{"formula": "K₃PuI₆", "sg": "#14", "xc": "r2SCAN+U", "atomic volume [A^3/atom]": 45.6}